Calculated properties

Calculations on TaS (space group P-6m2) with rev-vdW-DF2 yield a density of 11.52 g/cm^3, a formation energy with respect to competing phases of 190 meV/atom and a density of states at the Fermi energy of 0.63 per eV per atom. In the lab, TaS (phase not stated) shows a density of 9.2 g/cm³.